{"formula": "overlayer of CH₃O on Si-terminated C49-TiSi₂(021) (a < c < b setting)", "case": "supercell area of 1.36 nm²", "xc": "optB88-vdW//rev-vdW-DF2", "remark": "not checked against measurements", "adlayer formation energy per adsorbate at 0.7 nm⁻², from CH₄(g), H₂O(g) and H₂(g) [eV]": -0.47, "adlayer formation energy per adsorbate at 3.7 nm⁻², from CH₄(g), H₂O(g) and H₂(g) [eV]": -0.31, "adlayer formation energy per adsorbate at 5.2 nm⁻², from CH₄(g), H₂O(g) and H₂(g) [eV]": -0.22, "adlayer formation energy per adsorbate at 7.4 nm⁻², from CH₄(g), H₂O(g) and H₂(g) [eV]": -0.12}
{"formula": "an adlayer of OH on Al/Co-terminated CoAl(110)", "case": "0.91 nm² cell", "xc": "r2SCAN+rVV10//rev-vdW-DF2", "remark": "not checked against measurements; the surface itself rearranges; the energy of spin polarization is rev-vdW-DF2's; the program warned about an electronic state; the slab's lower magnetic state isn't used", "mean energy of formation per adsorbate from H₂O(g) and H₂(g) at 13.2 per nm² [eV]": -0.95}
{"formula": "Ni(111) bearing a Cp adlayer", "case": "supercell area of 1.32 nm²", "xc": "rev-vdW-DF2", "remark": "not checked against measurements", "mean energy of formation per adsorbate from CH₄(g) and H₂(g) at 0.8 per nm² [eV]": 4.12, "mean energy of formation per adsorbate from CH₄(g) and H₂(g) at 1.5 per nm² [eV]": 4.20, "mean energy of formation per adsorbate from CH₄(g) and H₂(g) at 2.3 per nm² [eV]": 4.26, "mean energy of formation per adsorbate from CH₄(g) and H₂(g) at 3.0 per nm² [eV]": 4.38}
{"formula": "adsorbed layer of Br atoms on Si-terminated NbSi₂(101̄2)", "case": "supercell area of 1.53 nm²", "xc": "RPBE//rev-vdW-DF2", "remark": "not checked against measurements; the surface itself rearranges; at best metastable in rev-vdW-DF2; may be far too high, as forms that rebuild the surface were set aside", "average formation energy per adsorbate at a coverage of 11.1 nm⁻², relative to gas-phase Br₂ [eV]": -0.68, "average formation energy per adsorbate at a coverage of 11.7 nm⁻², relative to gas-phase Br₂ [eV]": -0.53}